First-principles data

When HfMoGe (Pnma, No. 62) (ε_biax = +4.5% in the (100) plane) is calculated with r²SCAN, the mean density of states in a window of roughly ±0.4 eV centred on E_F is 0.458 states/eV per atom, the total energy per atom referenced to zero strain is 62.01 meV/atom and the direction-averaged in-plane stress σ_ip (positive for tension) is 12.06 GPa.